gas-phase ligand exchange Mo(CH2CHCH2)Cp(CO)2 + SiH3N(CH3)2 → Mo(N(CH3)2)Cp(CO)2 + SiH3CH2CHCH2 by ωB97X-D3(BJ) → d(Mo–N) of the new bond in the first product 1.95 Å, BO_Mayer(Mo–N) of the new bond in product 1 0.90, Hirshfeld charge of Mo in the first product 0.40 e, interatomic distance R(Si-C) of the newly created bond in the second product 1.88 Å, Mayer bond order of the new Si-C bond in the second product 1.03, charge on the silicon centre in the second product by Hirshfeld partitioning 0.31 e
transition state of the gas-phase reaction Mo(N(CH3)2)4 + cyclo[OSiH2OSiH2] → Mo(OSiH2OSiH2N(CH3)2)(N(CH3)2)3, singlet path, step 2 of 2; second reactant: a molecular model of a siloxane ring of two Si; surface modeled: silica by ωB97X-D3(BJ) → length of the Mo–N bond that is cleaved in the reaction 2.22 Å, bond order (Mayer) of the Mo–N bond broken on going from reactants to products 0.43, length of the Si–O bond that is cleaved in the reaction 2.15 Å, bond order (Mayer) of the Si–O bond broken on going from reactants to products 0.36, r_Mo–O (bond formed during the reaction) 2.19 Å, Mo–O Mayer BO (bond made in the reaction) 0.31